{"compound": "orthorhombic BaRu₂Ga₈", "space_group": "Pbam", "method": "DFT-r2SCAN", "volume [Å³/atom]": 18.2}
{"compound": "tetragonal ZrCuSiAs", "space_group": "P4/nmm", "method": "DFT-r2SCAN", "volume [Å³/atom]": 16.1}